DFT results

silicon diselenide (SiSe2) (Cmc21)
functional: r2SCAN with spin–orbit coupling
valence spin splitting: 1 meV
conduction spin splitting: 0.00 meV

Br2I2In2Pb (C2/m)
functional: r2SCAN with spin–orbit coupling
valence spin splitting: 0.00 meV
valence spin splitting coefficient α: 0.00 eV Å
conduction spin splitting: 0.00 meV
conduction spin splitting coefficient α: 0.00 eV Å

H6Mg2Na2Ni (Pnma)
functional: r2SCAN with spin–orbit coupling
valence spin splitting: 0.00 meV
valence spin splitting coefficient α: 0.00 eV Å
conduction spin splitting: 0.00 meV
conduction spin splitting coefficient α: 0.00 eV Å

tetragonal bismuth titanate
functional: r2SCAN with spin–orbit coupling
valence spin splitting: 0.00 meV
valence spin splitting coefficient α: 0.00 eV Å
conduction spin splitting: 0.00 meV
conduction spin splitting coefficient α: 0.00 eV Å

CsAgPtF6 (P312)
functional: r2SCAN with spin–orbit coupling
valence spin splitting: 40 meV
conduction spin splitting: 50 meV

hafnium oxide (HfO2) (C2/m)
functional: r2SCAN with spin–orbit coupling
valence spin splitting: 0.00 meV
valence spin splitting coefficient α: 0.00 eV Å
conduction spin splitting: 0.00 meV
conduction spin splitting coefficient α: 0.00 eV Å

arsenic pentafluoride (AsF5) (I4/m)
functional: r2SCAN with spin–orbit coupling
valence spin splitting: 0.00 meV
valence spin splitting coefficient α: 0.00 eV Å
conduction spin splitting: 0.00 meV
conduction spin splitting coefficient α: 0.00 eV Å

AuRbS3Th (Cmcm)
functional: r2SCAN with spin–orbit coupling
valence spin splitting: 0.00 meV
valence spin splitting coefficient α: 0.00 eV Å
conduction spin splitting: 0.00 meV
conduction spin splitting coefficient α: 0.00 eV Å